DFT (r2SCAN) run on amorphous Ga-Zn mixed oxide with a molar Ga-to-Zn ratio of 1:5, Ga atom (bonded to 4 O; 3.93 Å from the defect) at an O vacancy holding one H (charge +1; as H on metal; the missing O was bonded to 2 Ga and 1 Zn; nearest metals Ga at 1.7 Å, Zn at 1.8 Å, Ga at 3.0 Å, Zn at 3.5 Å and Zn at 3.5 Å) (remark: such values missed their lab check; a learned potential made the glass; includes a lasting rearrangement of the glass) finished: ⁷¹Ga quadrupolar coupling constant C_Q = 17.5 MHz, quadrupolar asymmetry parameter η_Q = 0.79